RPA@r2SCAN predicts that TaAl2C2 (space group C2/m) (Immm order) has a ΔE vs. C2/c order of 43.64 meV atom⁻¹.